| formula | case | functional | d_TS(Si–Cl) of the bond formed in the reaction [angstrom] | d_TS(N–Si) of the bond formed in the reaction [angstrom] | d_TS(Cl–Si) of the bond cleaved in the reaction [angstrom] | d_TS(Si–N) of the bond cleaved in the reaction [angstrom] | lower bound on the saddle-point imaginary frequency [1/cm] | zero-point vibrational energy (ZPVE) correction to the transition-state energy vs separated reactants [eV] |
|---|---|---|---|---|---|---|---|---|
| silicon (100) surface, 2×1 dimer reconstruction, with one chlorine atom on each dimer atom | reaction Cl* + SiMe3(NMe2) → NMe2* + SiMe3Cl (SiMe3(NMe2) = (dimethylamino)trimethylsilane), 1.18 nm² cell | r2SCAN+rVV10 | 2.33 | 1.85 | 2.92 | 2.32 | 124 | 0.12 |